Simulation summary

According to r2SCAN, orthorhombic YAg5Zn2 [No. 71] has a C44 of 18.3 GPa, a C55 of 50.6 GPa and a C66 of 32.9 GPa.